Calculated properties

According to PBEsol, orthorhombic BeCdSSe (Pmm2, No. 25) has a hole effective mass m_h* harmonically averaged over directions of 0.340 m_e, an isotropic shear modulus μ (Hill approximation) of 29.25 GPa, a Young's modulus (Voigt–Reuss–Hill average) of 76.97 GPa, a ν_H of 0.316 and a polycrystalline longitudinal sound velocity of 4.786 km s⁻¹.

At the PBEsol level, ZrSi5N8 (I-4) (remark: doubtful) shows a hole effective mass m_h* harmonically averaged over directions of 1.566 m_e.